Q: What does optB86b-vdW give for the (11$\bar{2}$0) facet of strontium ruthenium oxide (SrRu$_{2}$O$_{6}$) (P$\bar{3}$1m) (film thickness 10.5 Å) (remark: doubtful: it includes the strain energy of another functional's geometry)?
A: The surface energy is 1.00 J/m².